DFT results

Crystal & Space group & System & Functional & Mean atomic volume [Å^3/atom] \\
\hline
HfTe2 & P63/mmc & - & DFT (LDA) & 28.4 \\
Cd3Zn4SSe6 & Cm & - & PET-OMat-S (machine-learned potential) & 25.6 \\
Ag6 O6 Se1 & R$\bar{3}$ & +1% biaxial strain parallel to (11$\bar{2}$0) & DFT-r2SCAN & 13.8 \\
FePd7 & Fm-3m & +0.75% biaxial strain in the (110) plane & SevenNet-0 (machine-learned potential) & 15.3 \\